Computed values

[r²SCAN] InGaS3 (P61): elastic tensor component C11 = 50.9 GPa, elastic tensor component C12 = 22.3 GPa, elastic tensor component C13 = 19.7 GPa, elastic tensor component C33 = 66.1 GPa, elastic tensor component C44 = 23.1 GPa
[r²SCAN] BiTeO4 (C2): elastic tensor component C44 = 46.1 GPa, elastic tensor component C55 = 49.2 GPa, elastic tensor component C66 = 33.5 GPa, elastic tensor component C15 = -5.0 GPa, elastic tensor component C25 = -6.4 GPa, elastic tensor component C35 = 7.3 GPa
[r²SCAN] Hf2Pd2GaSb (I-42d): elastic tensor component C11 = 196 GPa, elastic tensor component C12 = 109 GPa, elastic tensor component C13 = 107 GPa, elastic tensor component C33 = 194 GPa, elastic tensor component C44 = 73.8 GPa, elastic tensor component C66 = 73.7 GPa
[r2SCAN+U and HSE06] Co2VO3(PO4) (Cm): elastic tensor component C44 = 67.6 GPa, elastic tensor component C55 = 46.5 GPa, elastic tensor component C66 = 35.8 GPa, elastic tensor component C15 = 18.6 GPa, elastic tensor component C25 = 14.8 GPa, elastic tensor component C35 = 8.1 GPa
[r2SCAN+U] Ca2W3O8 (Cm): elastic tensor component C44 = 74.0 GPa, elastic tensor component C55 = 64.5 GPa, elastic tensor component C66 = 30.1 GPa, elastic tensor component C15 = 11.3 GPa, elastic tensor component C25 = -9.4 GPa, elastic tensor component C35 = -29.6 GPa
[r2SCAN and PBEsol+U] wurtz-kesterite Li2CoSnS4: elastic tensor component C11 = 79.2 GPa, elastic tensor component C12 = 24.8 GPa, elastic tensor component C13 = 25.4 GPa, elastic tensor component C22 = 71.7 GPa, elastic tensor component C23 = 33.6 GPa, elastic tensor component C33 = 61.0 GPa
[r2SCAN+rVV10 and r2SCAN] BaSrSeS (R3m): elastic tensor component C11 = 81.1 GPa, elastic tensor component C12 = 24.7 GPa, elastic tensor component C13 = 33.1 GPa, elastic tensor component C33 = 75.2 GPa, elastic tensor component C44 = 37.7 GPa, elastic tensor component C14 = 11.8 GPa
[r²SCAN] Cu2ZnSiSe2S2 (Fmm2): elastic tensor component C44 = 44.3 GPa, elastic tensor component C55 = 48.1 GPa, elastic tensor component C66 = 21.5 GPa
[r²SCAN] Ag3PtF7 (Cm): elastic tensor component C44 = 11.1 GPa, elastic tensor component C55 = 17.2 GPa, elastic tensor component C66 = 12.9 GPa, elastic tensor component C15 = 10.3 GPa, elastic tensor component C25 = -5.3 GPa, elastic tensor component C35 = -1.2 GPa
[r²SCAN] IrNb3(PO4)6 (R3): elastic tensor component C11 = 126 GPa, elastic tensor component C12 = 22.8 GPa, elastic tensor component C13 = 47.3 GPa, elastic tensor component C33 = 75.5 GPa, elastic tensor component C44 = 56.4 GPa, elastic tensor component C14 = -12.6 GPa
[r²SCAN] laffittite (AgHgAsS3): elastic tensor component C11 = 69.1 GPa, elastic tensor component C12 = 28.2 GPa, elastic tensor component C13 = 22.8 GPa, elastic tensor component C22 = 70.8 GPa, elastic tensor component C23 = 26.7 GPa, elastic tensor component C33 = 45.8 GPa
[r²SCAN] AgMgPO4 (I-4): elastic tensor component C16 = 0.8 GPa
[r2SCAN+rVV10 and r2SCAN] Sb2O2(SO4) (P21212): elastic tensor component C11 = 70.4 GPa, elastic tensor component C12 = 17.4 GPa, elastic tensor component C13 = 10.7 GPa, elastic tensor component C22 = 74.9 GPa, elastic tensor component C23 = 18.4 GPa, elastic tensor component C33 = 36.4 GPa
[r2SCAN+rVV10 and r2SCAN] MgCd2Se3 (Imm2): elastic tensor component C11 = 78.7 GPa, elastic tensor component C12 = 33.2 GPa, elastic tensor component C13 = 47.4 GPa, elastic tensor component C22 = 78.1 GPa, elastic tensor component C23 = 46.8 GPa, elastic tensor component C33 = 63.5 GPa
[r²SCAN] wurtsalt ZnZrN2 (P3m1): elastic tensor component C11 = 365 GPa, elastic tensor component C12 = 137 GPa, elastic tensor component C13 = 94.5 GPa, elastic tensor component C33 = 362 GPa, elastic tensor component C44 = 55.2 GPa, elastic tensor component C14 = 6.2 GPa
[r2SCAN+U and HSE06] Na2CoGeO4 (Pc): elastic tensor component C11 = 103 GPa, elastic tensor component C12 = 42.9 GPa, elastic tensor component C13 = 66.7 GPa, elastic tensor component C22 = 109 GPa, elastic tensor component C23 = 80.7 GPa, elastic tensor component C33 = 121 GPa
[r²SCAN] AgBO2 (Cc): elastic tensor component C11 = 14.7 GPa, elastic tensor component C12 = 16.9 GPa, elastic tensor component C13 = 23.8 GPa, elastic tensor component C22 = 53.6 GPa, elastic tensor component C23 = 24.6 GPa, elastic tensor component C33 = 151 GPa
[r²SCAN] LS2 (Ccc2): elastic tensor component C44 = 40.7 GPa, elastic tensor component C55 = 68.4 GPa, elastic tensor component C66 = 58.0 GPa
[r²SCAN] Ba3La4O9 (R3): elastic tensor component C15 = 1.3 GPa
[r2SCAN+rVV10 and r2SCAN] ZnGa2Te2Se2 (C2): elastic tensor component C44 = 35.0 GPa, elastic tensor component C55 = 16.5 GPa, elastic tensor component C66 = 32.8 GPa, elastic tensor component C15 = -1.6 GPa, elastic tensor component C25 = -0.1 GPa, elastic tensor component C35 = -0.1 GPa
[r2SCAN+rVV10 and r2SCAN] In3PS3 (Pmn21): elastic tensor component C11 = 83.6 GPa, elastic tensor component C12 = 8.5 GPa, elastic tensor component C13 = 23.2 GPa, elastic tensor component C22 = 63.7 GPa, elastic tensor component C23 = 23.7 GPa, elastic tensor component C33 = 40.9 GPa
[r2SCAN+rVV10 and r2SCAN] Ge7F16 (Cc): elastic tensor component C11 = 38.7 GPa, elastic tensor component C12 = 11.4 GPa, elastic tensor component C13 = 21.2 GPa, elastic tensor component C22 = 43.0 GPa, elastic tensor component C23 = 12.8 GPa, elastic tensor component C33 = 47.3 GPa
[r²SCAN] LaY3V4O16 (C222): elastic tensor component C11 = 310 GPa, elastic tensor component C12 = 84.3 GPa, elastic tensor component C13 = 85.5 GPa, elastic tensor component C22 = 153 GPa, elastic tensor component C23 = 127 GPa, elastic tensor component C33 = 157 GPa
[r2SCAN and PBEsol+U] MnSc2Se2S2 (Cm): elastic tensor component C44 = 41.6 GPa, elastic tensor component C55 = 40.4 GPa, elastic tensor component C66 = 22.5 GPa, elastic tensor component C15 = 0.2 GPa, elastic tensor component C25 = 1.3 GPa, elastic tensor component C35 = -0.9 GPa